[GGA-PBEsol] tetragonal Sr₅CsN₁₀ in P4/mmm, #123: net spin moment = 0.00 μ_B/atom